Calculated properties

With r2SCANh, we obtain for SnLi₂SiS₄ in #121 a volume of 19.8 Å³ per atom.

With r2SCAN+U, we obtain for K2NiF4-type AlNdCaO₄ in #107 a formation energy of -3.55 eV per atom.

Calculations on CrW₃B₄ in #38 with r²SCAN yield a largest atomic moment of 1.83 μB, a magnetisation of 0.27 T, a size of the spin polarisation at Fermi level of 4 % and a lead of parallel spins over the best other order of 10 meV per magnetic atom.

With PBEsol+DMFT at 600 K with no U on the anions, we obtain for GaFeLa₂O₆ in #14 a photon energy at which an insulator's absorption reaches 5 per μm by DMFT of 4.0 eV, an absorption coefficient at 633 nm by DMFT of 0.0 per μm, a reflectance at 633 nm by DMFT of 15 %, a gap of the paramagnet in DMFT's optics of 2.9 eV and a solar absorptance of a 200 nm film by DMFT of 1.5 %.

With r2SCAN+rVV10, we obtain for the (01-13) surface of HfTaFe4 in P-3m1 a surface energy of 3.04 J/m².

Calculations on LuYO2(O2) in Cm with an optimally tuned hybrid (PBE-based, with a spin-orbit correction) yield a calculated excess of the least direct gap over the band gap, by the optimally tuned hybrid of 0.16 eV.

With r2SCAN+rVV10, we obtain for a (100) slab of GaSr₂ in #12 a work function of 2.96 eV.

With r²SCAN, we obtain for ScHf2Sn in Cmcm a volume of 23.3 Å³ per atom.

With r²SCAN, we obtain for BiCuTe2 in P3m1 a bulk modulus of 52 GPa.

Calculations on Cu2ZnIn2S5 in C2221 with TASK yield a calculated excess of the least direct gap over the band gap in TASK of 0.00 eV.

Calculations on Ti₃AlN₂ in #194 with linear response in r2SCAN yield an electron-phonon coupling λ of 0.52.

With r²SCAN, we obtain for WVZr in #74 a density of 10.33 g/cm³, an energy above competing phases of 11 meV/atom, a cohesive energy of 6.18 eV/atom and a states at Fermi level of 1.17 per eV per atom.